ZrTiV4Mo6 [C2/m]
functional: LAK
near-Fermi-level density of states (DOS, window half-width ≈ 0.4 eV): 1.042 states/eV per atom

cubic perovskite BaNbO₃ [Pm3̄m, no. 221]
functional: HISS
near-Fermi-level density of states (DOS, window half-width ≈ 0.4 eV): 0.218 states/eV per atom

In₂Ni₉Sb [P3̄m1, no. 164]
functional: AM05
near-Fermi-level density of states (DOS, window half-width ≈ 0.4 eV): 1.100 states/eV per atom
spin polarization near the Fermi level: -3.91 %
largest single-site spin moment (m_max): 0.036 μB

Ti3Se5S [P31m]
functional: HSE06+D3(BJ)
near-Fermi-level density of states (DOS, window half-width ≈ 0.4 eV): 0.164 states/eV per atom
modulus of rigidity (Hill average): 36.78 GPa
E_VRH: 87.36 GPa
maximum phonon frequency at Γ (simulation cell): 366.2 cm^-1
mixing enthalpy with respect to P3̄m1 TiSe₂ and P3̄m1 TiS₂: 1.687 meV atom⁻¹
isotropic Poisson ratio (VRH): 0.188

C₄Nb₃Ta₃ [Amm2, no. 38]
functional: r²SCAN+SOC
near-Fermi-level density of states (DOS, window half-width ≈ 0.4 eV): 0.408 states/eV per atom
mixing enthalpy with respect to P4/mbm Nb₃C₂ and P4/mbm Ta₃C₂: 4.585 meV atom⁻¹

VPd2Cd [Cmmm]
functional: HSEsol
near-Fermi-level density of states (DOS, window half-width ≈ 0.4 eV): 0.489 states/eV per atom

Au₄Nb [I4/m, no. 87]
functional: HSE06
near-Fermi-level density of states (DOS, window half-width ≈ 0.4 eV): 0.564 states/eV per atom

CuMn₂Pt₃ [P4/mmm, no. 123]
functional: HSEsol
near-Fermi-level density of states (DOS, window half-width ≈ 0.4 eV): 0.291 states/eV per atom
largest single-site spin moment (m_max): 4.330 μB

Lu₆S₁₂Te [R3̄, no. 148]
functional: MS1
near-Fermi-level density of states (DOS, window half-width ≈ 0.4 eV): 0.338 states/eV per atom

C₄NbTa₂W₃ [Pm, no. 6]
functional: mBEEF
near-Fermi-level density of states (DOS, window half-width ≈ 0.4 eV): 0.426 states/eV per atom

AlCo₂Ge₅Ni₄ [I4/mmm, no. 139]
functional: PBEsol
near-Fermi-level density of states (DOS, window half-width ≈ 0.4 eV): 0.554 states/eV per atom
spin polarization near the Fermi level: -15.30 %
modulus of rigidity (Hill average): 26.70 GPa
E_VRH: 75.98 GPa
elastic tensor component C11: 212.1 GPa
elastic tensor component C12: 136.7 GPa

O₃S₃Ti₄ [C2, no. 5]
functional: MS-PBEl
remark: doubtful: the cells may be in different spin or electronic states, so their differences needn't come from the stated change
near-Fermi-level density of states (DOS, window half-width ≈ 0.4 eV): 0.520 states/eV per atom

ScZn2 [Cmmm]
functional: r²SCAN+D3(BJ)-ATM
near-Fermi-level density of states (DOS, window half-width ≈ 0.4 eV): 0.613 states/eV per atom
ħω_p (directional average): 5.728 eV
(ρλ)_avg over directions: 9.762 10⁻¹⁶ Ω m²
ΔE relative to P6/mmm: 0.04 meV atom⁻¹

S₈SnTiWZr [P1̄, no. 2]
functional: r²SCAN+D3(BJ)-ATM
near-Fermi-level density of states (DOS, window half-width ≈ 0.4 eV): 0.336 states/eV per atom

Ag₄Pd₂Pt₃ [Fmm2, no. 42]
functional: optB88-vdW
near-Fermi-level density of states (DOS, window half-width ≈ 0.4 eV): 0.769 states/eV per atom

AlIn₅Ni₂Rh₄ [I4/mmm, no. 139], at the lattice parameters of Co₄Ni₂AlIn₅
functional: PBEsol
near-Fermi-level density of states (DOS, window half-width ≈ 0.4 eV): 0.384 states/eV per atom

Pd₆Pt₂Zr [Immm, no. 71]
functional: r²SCAN+SOC
near-Fermi-level density of states (DOS, window half-width ≈ 0.4 eV): 0.806 states/eV per atom
mixing enthalpy with respect to I4/mmm ZrPt₈ and I4/mmm ZrPd₈: -8.901 meV atom⁻¹

Ba₂Ca₆La₃Sr [I4mm, no. 107], ε_biax = -1.5% in the (110) plane
functional: HISS
near-Fermi-level density of states (DOS, window half-width ≈ 0.4 eV): 1.164 states/eV per atom
strain energy: 1.449 meV atom⁻¹
mean biaxial stress (tension positive): -0.325 GPa

TaV [Pm3̄m, no. 221], superlattice period 1 + 1
functional: r2SCAN
near-Fermi-level density of states (DOS, window half-width ≈ 0.4 eV): 1.557 states/eV per atom
ħω_p (directional average): 8.189 eV
(ρλ)_avg over directions: 3.946 10⁻¹⁶ Ω m²

La₆OSTe₄ [C2/m, no. 12], P = 2 GPa
functional: r2SCAN
near-Fermi-level density of states (DOS, window half-width ≈ 0.4 eV): 0.552 states/eV per atom

Au₄Ru₂Sc₃Zr₃ [I4/mmm, no. 139]
functional: AM05
near-Fermi-level density of states (DOS, window half-width ≈ 0.4 eV): 0.793 states/eV per atom

Hf4ZrS9Te [P3m1], -1.5% uniaxial strain along [11-20]
functional: HSE06+D3(BJ)
near-Fermi-level density of states (DOS, window half-width ≈ 0.4 eV): 0.141 states/eV per atom
strain energy: 2.042 meV atom⁻¹
uniaxial stress (tension positive): -1.950 GPa

Al₂Co₃Mn [P4/mmm, no. 123]
functional: r2SCAN
near-Fermi-level density of states (DOS, window half-width ≈ 0.4 eV): 0.579 states/eV per atom
spin polarization near the Fermi level: 25.09 %
largest single-site spin moment (m_max): 3.184 μB

CuO₂Sr [Cmmm, no. 65]
functional: r2SCAN
near-Fermi-level density of states (DOS, window half-width ≈ 0.4 eV): 0.183 states/eV per atom

Al₃IrTa₂ [P6₃/mmc, no. 194]
functional: r²SCAN+rVV10
near-Fermi-level density of states (DOS, window half-width ≈ 0.4 eV): 0.483 states/eV per atom

W2Nb2GeSi7 [P4mm]
functional: r²SCAN+D3(BJ)-ATM
near-Fermi-level density of states (DOS, window half-width ≈ 0.4 eV): 0.232 states/eV per atom

HfNb3AuIn [P1]
functional: HSE06
near-Fermi-level density of states (DOS, window half-width ≈ 0.4 eV): 0.603 states/eV per atom

Cu₄Pt [I4/m, no. 87]
functional: BEEF-vdW
near-Fermi-level density of states (DOS, window half-width ≈ 0.4 eV): 0.357 states/eV per atom

P₃S₂TeY₆ [C2/m, no. 12], +3.38% shear, axes [100] and [010]
functional: LDA
near-Fermi-level density of states (DOS, window half-width ≈ 0.4 eV): 0.319 states/eV per atom
strain energy: 5.029 meV atom⁻¹
tangential stress: 2.157 GPa

NbV2Al3 [C2/m]
functional: HSE06
near-Fermi-level density of states (DOS, window half-width ≈ 0.4 eV): 0.462 states/eV per atom
modulus of rigidity (Hill average): 62.09 GPa
E_VRH: 164.4 GPa
maximum phonon frequency at Γ (simulation cell): 373.4 cm^-1
mixing enthalpy with respect to Cmmm VAl and Cmmm NbAl: 2.949 meV atom⁻¹
isotropic Poisson ratio (VRH): 0.324

Sc2Mn3Sn [C2/m]
functional: r2SCAN
near-Fermi-level density of states (DOS, window half-width ≈ 0.4 eV): 0.807 states/eV per atom
spin polarization near the Fermi level: -40.13 %
maximum phonon frequency at Γ (simulation cell): 225.2 cm^-1
largest single-site spin moment (m_max): 3.899 μB

AuCd₅Pd₂ [Cmmm, no. 65]
functional: r2SCAN
near-Fermi-level density of states (DOS, window half-width ≈ 0.4 eV): 0.315 states/eV per atom
maximum phonon frequency at Γ (simulation cell): 170.2 cm^-1